DFT results

rhombohedral CCrNV (R3m, no. 160) by GGA-PBE → net moment 0.4 μB per atom
W3Mo5N8 (P-6m2) by MACE-MPA-0 (machine-learned potential) → energy of formation -0.4 eV per atom
hexagonal O2Ti (P6_222, no. 180) by WC (remark: doubtful) → hole mass (harmonic mean over directions) 1.676 m_e [lab value: O2Ti (anatase, I41/amd): hole mass 0.8 m_e (298 K)]
monoclinic NbSi4TaZr2 (P2/m, no. 10), -2% biaxial strain in the (100) plane by r²SCAN → volume 18 Å³ per atom